Calculated properties

formula	system	method	remark	result
reaction CH3CHC(C)O* + O* → CH2CHC(C)O* + OH* on the Mo(321) surface	-	r2SCAN+rVV10//rev-vdW-DF2	not checked against measurements	reaction energy relative to isolated adsorbed species, without coadsorbate interactions -0.01 eV
OH-terminated amorphous SiO2 (4.1 OH nm⁻²)	reaction O-H* + MoO2Cl2 → O-MoO2Cl* + HCl at a full inhibitor layer of acetic acid (bound by AcOH + OH* → C2H3O2* + H2O; 3.4 per nm²), less one molecule per cell,, 1.45 nm² cell	ωB97M-V//r2SCAN+rVV10	not checked against measurements; one patch of a glass that a learned potential made; the separated products may be too high; the slab has a lower form	overall reaction energy, separated reactants to separated products -0.02 eV
dissociation of an adsorbed C6 chain into 2 adsorbed CCC fragments on the Ru(10-15) surface	chain-C6: a chain of bare carbon atoms	optB88-vdW//rev-vdW-DF2	not checked against measurements	reaction energy relative to isolated adsorbed species, without coadsorbate interactions -0.03 eV
reaction Ir(Cp)* + O* → Ir(cyclo[CCHCHCHCH])* + OH* on Ir(111)	-	r2SCAN+rVV10//rev-vdW-DF2	this method puts whole depositions too far uphill	reaction energy relative to isolated adsorbed species, without coadsorbate interactions 0.84 eV
bare (0001) surface of α-Al2O3	etch step HBr(g) → Br (on 1 Al) + H (on 1 O) (HBr splitting its H-Br bond, starting over Al and O), 1.37 nm² cell	rev-vdW-DF2//r2SCAN+rVV10	not checked against measurements	reaction energy relative to the separated reactants -1.90 eV; reaction energy of the same dissociation from separated reactants to the lowest-energy product found (bonding may differ from the equation) -2.06 eV
the reaction SiH3Cl* → SiH3* + Cl* on Si-terminated C49-TiSi2(021) (axes a < c < b)	-	optB88-vdW//rev-vdW-DF2	not checked against measurements	reaction energy relative to isolated adsorbed species, without coadsorbate interactions -1.24 eV
formation of surface-bound cyclopentadiene and H* from cyclo[CH2CH2CHCHCH]* on NiSi(111) terminated by both nickel and silicon	-	r2SCAN+rVV10//rev-vdW-DF2	not checked against measurements	reaction energy relative to isolated adsorbed species, without coadsorbate interactions 0.28 eV